DFT results

1. La₂W₄Si₃GeC₂ in No. 107: r²SCAN+SOC mean density of states in a window of roughly ±0.4 eV centred on E_F 0.389 states/eV per atom, energy of mixing ΔE_mix (reference states: LaW₂Si₂C and LaW₂Ge₂C, both in space group P4/mmm) -2.536 meV per atom